Calculated properties

We ran HSE06+D3 on tetragonal RbLa2I5 in I4/mcm and found that its cell volume per atom is 36 Å3/atom.

When monoclinic ReOCl3 (rhenium oxytrichloride) in P2_1/c is calculated with r²SCAN+rVV10, the total magnetic moment per atom is 0.0 μB/atom.

When Co4Pt in Pnma is calculated with DFT-PBE, the largest atomic magnetic moment is 1.81 μ_B, the magnetization is 1.42 T, the absolute spin polarisation at the Fermi level is 72 % and the min(E_non-FM) − E_FM is 69 meV per magnetic atom.

When tetragonal KLaF4 (potassium lanthanum fluoride) in P4/mmm is calculated with DD-r²SCANH with spin-orbit coupling, the minimum direct energy gap less the fundamental gap with the dielectric-dependent hybrid DD-r²SCANH is 0.24 eV.

When tetragonal Ni4PdPt in P4/mmm is calculated with DFT-r2SCAN, the cell volume per atom is 12 Å3/atom.

When orthorhombic VRuP in Pmmn is calculated with DFT-PBEsol (remark: the magnetic order is undecided), the largest atomic magnetic moment is 0.60 μ_B, the magnetization is 0.00 T, the absolute spin polarisation at the Fermi level is 0.0 % and the min(E_non-FM) − E_FM is -2 meV per magnetic atom.

When trigonal SrSc4HfN6 in P-3m1 is calculated with DFT-r2SCAN, the cell volume per atom is 12 Å3/atom.

When CaAu6Bi2 in P3m1 is calculated with DFT-HSE06, the calculated band gap is 0.0 eV.

When monoclinic BiHf2TaO8 in P2 is calculated with DFT-r2SCAN, the calculated band gap is 3.8 eV.

We ran r²SCAN+rVV10 on MnPa2O6 in Immm and found that its cell volume per atom is 12 Å3/atom.

When orthorhombic Ti3FeB5 in Cmcm is calculated with DFT-r2SCAN, the E_f is -0.9 eV atom⁻¹.

When monoclinic K2Be5H12 in Cm is calculated with DFT-r2SCAN, the E_f is -0.2 eV atom⁻¹.